## reaction AlH3(N(CH3)3)* → AlH2(N(CH3)3)* + H* on Al/Ni-terminated NiAl(110) precovered with 1.2 acac per nm², 1.64 nm² cell, acac: acetylacetonate
harmonic transition-state theory on r²SCAN+rVV10//rev-vdW-DF2 results
remark: the same calculation in rev-vdW-DF2 missed its lab check on clean surfaces' barriers; may be too fast, as any rise to the separated fragments isn't counted
base-10 logarithm of the forward reaction rate constant in s⁻¹ at 200 °C: 13.0
base-10 logarithm of the forward reaction rate constant in s⁻¹ at 300 °C: 13.1
base-10 logarithm of the forward reaction rate constant in s⁻¹ at 400 °C: 13.1
log10 of the reactive sticking probability at 300 °C, assuming no blocking by the layer: 0.0